Formula & Space group & Case & Functional & Remark & Result \\
\hline
bixbyite In$_2$O$_3$ & - & substitutional Cr on the In site, charge 0, spin 3/2, on the In site with 6 O at a mean 2.18 Å, about S6 symmetry, nucleus: O with 1 Cr at 2.05 Å and 3 In at 2.16 to 2.23 Å, 2.05 Å from the atom with the most spin, mean of 6 alike & r2SCAN on HSE06 geometries & - & ¹⁷O C$_Q$ 1.53 MHz; net spin within the atom's Voronoi cell 0.009 electrons \\
uncovered, distorted (100) face of TaN in its cubic phase & - & surface Ta atom (bonded to 5 N, and to N of the adsorbate; 0.6 Å below the adsorbate-free surface's top heavy atom; one of 2 alike) beside intact adsorbed SiMe2(NMe2)2, θ = 0.65 nm⁻² & PBEsol ΔSCF on r2SCAN+rVV10 geometries & its lab check passed, but had no case like this; the thin slab distorts; the surface is metastable, as it has a lower form; partly dissociated, with a bond stretched by over 18%; the slab is probably too thin, so it may be 0.4 eV off & ΔBE(Ta 4f7/2) vs. the substrate peak -0.24 eV \\
gas-phase ion-pair formation e⁻ + AlH3(NEtMe2) → AlH2(NEtMe2)⁺ + H⁻ + e⁻ & - & - & ωB97M-V//ωB97X-D3(BJ) & not checked against measurements & thermodynamic threshold (T = 0 K) 7.99 eV \\
amorphous SiO2 with 4.1 OH per nm² & - & S atom (bonded to O and Si of the surface) of adsorbed atomic S, coverage 0.69 per nm² & r2SCAN on r2SCAN+rVV10 geometries & one small patch, and a learned potential made the glass; the surface is metastable, as it has a lower form; a bond of the surface opens & Q$_{Bader}$ of S (ground state) -0.15 e; Bader charge on S in the core-hole state, including the charge of the hole 0.14 e; adsorbate Bader electron gain in the core-hole state (overstates charge transfer) 0.71 \\
an isolated pair of neutral Mg and Sc atoms & - & lowest electronic state found, head-on collision, by centre-of-mass energy & scalar-relativistic CCSD(T) & not checked against measurements; less sure, as one determinant describes the pair poorly & closest-approach distance at 1 eV 2.557 angstrom; closest-approach distance at 100 eV 0.910 angstrom \\
zinc-blende SiC & - & substitutional In on the C site & DD-RSH-CAM & - & d$_{NN}$(In–Si) at q = +5 2.47 angstrom; indium displacement from the lattice site in the +5 charge state 0.13 angstrom; d$_{NN}$(In–Si) at q = +4 2.40 angstrom; indium displacement from the lattice site in the +4 charge state 0.16 angstrom; d$_{NN}$(In–Si) at q = +3 2.36 angstrom; indium displacement from the lattice site in the +3 charge state 0.15 angstrom \\
low-density non-crystalline InGaZnO$_4$ (mass density 5.53 g/cm³) & - & O atom (bonded to 1 In, 1 Ga and 2 Zn at 1.89 to 2.42 Å), pristine, quenched model 1 & HSE06 on r2SCAN geometries & such values missed their lab check; a learned potential made the glass & NQCC C_Q for ¹⁷O -3.23 MHz \\
lone hafnium atom on a free-standing one-layer 1H-WS$_2$ membrane with one missing S atom in the top face & - & in its adsorbed configuration, reached from the upper face & r2SCAN+rVV10 & this method missed its lab check & height above the mid-plane of the sheet 2.00 angstrom \\
a-HfO$_2$/a-Al$_2$O$_3$ stack & - & interstitial H (charge +1; 4.7 Å into the amorphous HfO2 from the interface; nearest its centre are H at 0.0 Å, O at 1.0 Å and O at 1.5 Å) in a stack & PBEsol on HSE06 geometries & atoms' shifts narrowly missed their lab check; one small model of the interface & defect-induced O 1s XPS binding energy shift in the initial-state approximation for the one atom of the higher-valued of 2 types located 3.1 Å from the center of the defect 0.21 eV; defect-induced ΔE$_B$(O 1s) (initial state, one atom 3.4 Å from the defect center, lower of 2 distinct values there) 0.12 eV; defect-induced O 1s XPS binding energy shift in the initial-state approximation for the one atom of the higher-valued of 2 types located 3.4 Å from the center of the defect 0.22 eV; defect-induced O 1s BE shift in the initial-state approximation (one atom, 3.5 Å from the defect center) 0.26 eV \\
bare WC(0001), ending in W versus amorphous SiO2 with 4.1 OH per nm² & - & initial uptake of MoCl5 after the inhibitor aniline (100 Pa; a full layer wherever it stays), p$_{precursor}$ = 10 Pa & transition-state theory on r2SCAN+rVV10 (no better than guessing on published processes) & this method missed its lab check on sticking probabilities; first steps on ideal surfaces, not a film's selectivity; one patch of a glass that a learned potential made; the slab has a lower form; this approach missed its lab check on selectivity; uptake on SiO2 may be too low; uptake on WC(0001) is rough & log₁₀ of the uptake selectivity ratio, WC(0001) over SiO$_2$, at 250 °C 1; log₁₀ of the uptake selectivity ratio, WC(0001) over SiO$_2$, at 400 °C 1.8; log₁₀ of the uptake selectivity ratio, WC(0001) over SiO$_2$, at 550 °C 2.2 \\
ZrO$_2$:Sc,F (P21/c monoclinic) with 12.5% cation-site Sc and 6.25% anion-site F & - & unstressed, disorder represented by a single Zr$_{28}$Sc$_4$O$_{60}$F$_4$ quasirandom cell & r2SCAN+rVV10 & - & mean atomic charge of Sc from Bader analysis 2.14 e; mean atomic charge of Zr from Bader analysis 2.68 e; mean atomic charge of O from Bader analysis -1.34 e; mean atomic charge of F from Bader analysis -0.81 e \\
gaseous RhMe(CO)3 & - & name: tricarbonyl(methyl)rhodium & ωB97X-D3(BJ) & - & minimum center–ligand bond length r(Rh–C) 1.921 angstrom; maximum centre-to-ligand Rh–C distance 2.118 angstrom; minimum bond angle θ(C–Rh–C) 83 degrees; maximum C-Rh-C angle 180 degrees \\
the reaction CO2* → CO* + O* on Rh(111) & - & - & harmonic transition-state theory on optB88-vdW//rev-vdW-DF2 & the same calculation in rev-vdW-DF2 missed its lab check on barriers & log10(k$_f$/s⁻¹) at 200 °C 5.8; log10(k$_f$/s⁻¹) at 300 °C 6.7; log10(k$_f$/s⁻¹) at 400 °C 7.3; log10 of the reverse rate coefficient in s⁻¹ per surface site at 300 °C, for unit coverages of the reacting species 1.0; log10 of the reaction probability per incident gas molecule at 300 °C -5.3 \\
Zn2SnO4 & P4122 & interstitial Mg & DFT-HSE06 & the guest may have taken a host atom's site & d$_{NN}$(Mg–O) at q = +2 2.04 angstrom \\
wet-etch step in which aqueous HF cleaves the Si-H bond of SiGe (modeled as the cluster SiH(GeH$_3$)F-H) & - & 3 extra explicit H2O, [etchant] = 1 M, associative pathway & ωB97M-V/C-PCM//B3LYP-D4 & this method missed its lab check; the change with temperature is unreliable & log10 of the Eyring rate constant per bond (s⁻¹) at 80 °C and 1 M etchant 1.0 \\
reaction MoO$_2$Cl$_2$(g) + e⁻ → MoOCl$_2$(g) + O⁻(g) & - & - & r2SCAN-D4//ωB97X-D3(BJ) & not checked against measurements & thermodynamic threshold (T = 0 K) 4.91 eV \\
clean RuAl(110) slab & - & C atom (bonded to 2 O and C, and to Ru of the surface) of intact adsorbed EtCOOH, θ = 1.00 nm⁻² & RPBE ΔSCF on r2SCAN+rVV10 geometries & its lab check passed, but had no case like this & C 1s binding energy (referenced to the Fermi level, calibrated to one measured line) 286.61 eV \\
single hafnium adatom on a suspended hexagonal SiO$_2$ bilayer without defects & - & - & HSE06+rVV10 on r2SCAN+rVV10 geometries & the same calculation in r2SCAN+rVV10 missed its lab check; a lower state that displaces an atom of the sheet isn't counted & binding energy at the most stable site, relative to the free atom (positive = bound) 1.76 eV \\
gas-phase dissociative ionization e⁻ + SnCl2(OEt) → SnCl2⁺ + OEt + 2 e⁻ & - & - & r2SCAN-D4//ωB97X-D3(BJ) & not checked against measurements; a structure keeps a stray imaginary mode & thermodynamic threshold (T = 0 K) 11.15 eV \\
Al-terminated θ-CuAl$_2$(110)/F/Al$_2$-terminated θ-CuAl$_2$(110) junction with 8.2 F atoms/nm² & - & layers listed bottom to top, close-packed directions aligned & LAK + Landauer transport & the same calculation in r2SCAN missed its lab check on sharp joins of pure metals; an idealized interface & areal resistance 1.29 fΩ m²; mean electron reflectance 53.3 %; area-normalized Landauer conductance 0.4114 ×10¹⁵ S/m² \\
amorphous TiO2 with 4.1 OH per nm² & - & reaction O-H* + HfCl4 → O-HfCl3* + HCl at a full inhibitor layer of trimethoxy(propyl)silane (bound by Si(nPr)(OMe)3 + H* → SiC5H13O2* + CH4O; 2.0 per nm²), 1.46 nm² cell, gas at 10 Pa & transition-state theory on rev-vdW-DF2//r2SCAN+rVV10 & not checked against measurements; from a constrained structure, not a true saddle; one patch of a glass that a learned potential made; the rate leaves out the wait in a deeper state, so may be far too fast; the top may be a constrained point on the way into the layer; with estimated vibrations & Arrhenius activation energy E$_a$ with the adsorbed state as initial state, T = 250 °C 0.97 eV; lg(k/s⁻¹) for the reaction starting from the adsorbed state, 250 °C 4.1; decadic logarithm of the reaction probability per incident molecule at 250 °C -3.3 \\
polar orthorhombic HfO$_2$ (space group 29) with a cation-site Ti fraction of 6.25% & - & (001) film, -1% epitaxial strain, one Hf$_{30}$Ti$_2$O$_{64}$ SQS supercell & DFT-r2SCAN & not checked against measurements & calculated E$_{gap}$ (counting any defect levels) 3.39 eV \\
supported Al_3 cluster on bare TiN(100) & - & minimum-energy piled-up or vertical arrangement & r2SCAN+rVV10 & - & min. d(Al–Al), intracluster 2.60 angstrom; d$_{min}$(N_surf) 1.91 angstrom; total Bader charge of the cluster 0.83 e; sum of the Hirshfeld spin moments of the cluster atoms 0.0 μ_B; metal–support adhesion energy of the whole cluster, with the free cluster held in its adsorbed shape (positive if bound) 4.66 eV \\
bare Mo(110) & - & surface Mo atom (bonded to H and 10 Mo, and to C and Hf of the adsorbate; 0.1 Å above the adsorbate-free surface's top heavy atom; one of 2 alike) beside reacted HfCp2Cl2 (split into C10H9ClHf (on Mo), H (on Mo) and Cl (on Mo)), coverage 0.89 per nm² & r2SCAN on r2SCAN+rVV10 geometries & other products may be lower & Q$_{Bader}$ of Mo (ground state) 0.18 e; Bader charge on Mo in the core-hole state, including the charge of the hole -0.28 e; spread of initial-state Mo 3d5/2 binding-energy shifts over like sites (maximum minus minimum) 0.16 eV \\
the Σ61 (650)[001] symmetric tilt grain boundary in diamond-cubic Si & - & - & DFT-r2SCAN & not checked against measurements; may depend on the cell's size & grain boundary energy 0.597 J m-2; excess volume normalized by grain boundary area -0.02 angstrom \\
the aqueous cleavage of the Si-Si bond of SiH2(SiH3)-SiH3 (a cluster model of silicon) by NH3 & - & 3 further explicit waters, etchant at 1 mol/L, direct path with no adduct & DLPNO-CCSD(T)/CBS//B3LYP-D4 plus ωB97M-V/SMD solvation & this method missed its lab check; the change with temperature is unreliable & log10 of the Eyring rate constant per bond (s⁻¹) at 80 °C and 1 M etchant -13.0 \\
fragmentation of gaseous SnFI$_3$⁺ to SnI$_3$⁺ and a neutral F atom & - & - & ωB97M-V//ωB97X-D3(BJ) & not checked against measurements & dissociation energy at 0 K 2.63 eV \\
wurtzite AlN with Mg on 16.7% of the cation sites and Si on 16.7% of the cation sites & - & (0001) film at -2% biaxial strain, one quasi-random Al32Mg8Si8N48 cell & r2SCAN+rVV10 & this method missed its lab check & high-frequency relative permittivity ε$_∞$ perpendicular to c 4.19; ε$_{zz}$^∞ (z ∥ c) 4.43 \\
hexagonal Ti$_2$AlC & P6$_3$/mmc & vacancy-mediated Mo diffusion, on the Al sublattice, in a pair with one Al vacancy & RPBE on r2SCAN geometries & not checked against measurements; an upper bound; activation energies built on it missed their lab check & migration barrier within the (001) plane 0.81 eV; highest saddle-point energy for solute jumps, relative to the most stable solute–vacancy pair 0.63 eV \\
amorphous multicomponent oxide with In, Ga and Zn cations in a mole ratio of 1:2:1 & - & O atom (bonded to 1 In, 1 Ga and 1 Zn; 3.37 Å from the defect) at an O vacancy holding one H (charge -1; as H on metal; the missing O was bonded to 1 In, 2 Ga and 1 Zn; nearest metals Ga at 1.6 Å, In at 1.8 Å, Ga at 2.1 Å, Zn at 2.6 Å and Zn at 3.6 Å) & DFT-r2SCAN & such values missed their lab check; a learned potential made the glass; metals trap two of the electrons, and in HSE06 such forms are almost never as stable as charge +1 & NQCC C_Q for ¹⁷O 4.70 MHz; asymmetry parameter η of the electric field gradient tensor 0.36 \\
the reaction Si3H8* → SiH3SiH2* + SiH3* on Ru/Si-terminated CsCl-type RuSi(110) & - & - & harmonic transition-state theory on r2SCAN+rVV10//rev-vdW-DF2 & the same calculation in rev-vdW-DF2 missed its lab check on barriers; the barrier may be too low, as DFT didn't follow the whole path; it probably has a faster way to split & log10 of the reaction probability per incident gas molecule at 300 °C 0.0 \\
diamond (C) & - & lattice vacancy complexed with a lattice vacancy, most favourable atomic arrangement for each defect charge & DD-r2SCAN & - & relaxation volume for q = -2, E$_F$ at the VBM -0.1 Å^3; relaxation volume in charge state -2 with the Fermi level at the conduction band minimum -1.8 Å^3; dΔE_f/dε for (001) in-plane biaxial strain (positive in tension), q = -2, ε$_F$ = 0 at the VBM 4 meV/%; strain sensitivity of the defect formation energy under [110] uniaxial tensile stress, signed minimum over orientations (q = -2, Fermi level at VBM) -9 meV/%; strain coefficient of the formation energy (tension positive) for uniaxial loading along [110] with free lateral relaxation, most positive over orientations, charge -2, Fermi level at E$_V$ 13 meV/% \\